DFT results

tetragonal lithium gallium oxide LiGaO2(110) surface (#122), 7.9 Å thick film by HISS -> calculated band gap 5.27 eV; vs expt.: bulk LiGaO2 (orthorhombic, Pna21): band gap = 5.6 eV
orthorhombic In4AlAsSb4 (#44) by HISS -> calculated band gap 0.82 eV
tetragonal zirconium silicide Zr2Si (#140) by BLYP -> calculated band gap 0.00 eV; vs expt.: band gap = 0 eV (tetragonal, metallic, no gap)
orthorhombic indium bismuth telluride InBiTe(010) surface (#62), 6.7 Å thick film by HISS -> calculated band gap 0.88 eV
tetragonal nickel tin selenide Ni5SnSe2 (#139) by DFT (LDA) -> calculated band gap 0.00 eV
In2AlAs3 (P63mc) by DFT (r2SCAN) -> calculated band gap 0.71 eV
rhombohedral LaHCl2 (#160), sheet, layer count 1 by HSE06+D3 -> calculated band gap 5.90 eV
rhombohedral lanthanum zinc chromium oxide La2ZnCrO6 (#148) by PBEsol+DMFT -> calculated band gap 0.00 eV
Mg4NiAu2 (R-3m) by hybrid DFT (HSE06) -> calculated band gap 0.00 eV
cubic nickel tin oxide Ni2SnO4 (#227) by r2SCAN0 -> calculated band gap 3.28 eV
orthorhombic Si2Se (#63), sheet, 3L by DFT (r2SCAN) (remark: doubtful: the gap is so narrow that the bands may be crossed or inverted) -> calculated band gap 0.12 eV
rhombohedral Co-Ni-Cu compound CoNiCu2(11-20) surface (#166), 4.9 Å thick film by hybrid DFT (HSE06) -> calculated band gap 0.00 eV
orthorhombic silver iron tin selenide Ag2FeSnSe4 (#31) by hybrid DFT (HSE06) (remark: not the ground state) -> calculated band gap 0.52 eV
trigonal Rh-Ni-Ga compound Rh3NiGa2(11-20) surface (#164), 8.4 Å thick film by hybrid DFT (HSE06) -> calculated band gap 0.00 eV
tetragonal Mg-Ag-Cu compound Mg4AgCu(100) surface (#97), 16.2 Å thick film by hybrid DFT (HSE06) -> calculated band gap 0.00 eV
SrLaGe4 (I-4m2), (100) surface, 11.2 Å film by hybrid DFT (HSE06) -> calculated band gap 0.00 eV
tetragonal hafnium aluminum phosphide Hf4AlP(101) surface (#124), 6.1 Å thick film by hybrid DFT (HSE06) -> calculated band gap 0.00 eV
gold indium gallium antimonide Au3InGaSb, (100) film, about 8 Å thick, orientation given in the ordered crystal's axes, with cadmium in place of the outermost indium by DFT-PBEsol -> calculated band gap 0.00 eV
FeCoZn (I4mm), (100) surface, 11.4 Å film by DFT-PBEsol -> calculated band gap 0.00 eV
CaH4O2Cl2 (C2/m) by r2SCAN0 -> calculated band gap 8.09 eV
CrB-type MnB(001) surface, 4.4 Å thick film by hybrid DFT (HSE06) -> calculated band gap 0.00 eV; vs expt.: bulk MnB (Pnma): band gap = 0 eV (a metal, no gap)
IrAlO4 (I41md) by hybrid DFT (HSE06) -> calculated band gap 0.00 eV
monoclinic platinum palladium telluride PtPdTe4 (#12) by HISS -> calculated band gap 0.00 eV
monoclinic yttrium scandium zirconium nitride Y2ScZr3N6 (#12) by hybrid DFT (HSE06) -> calculated band gap 0.00 eV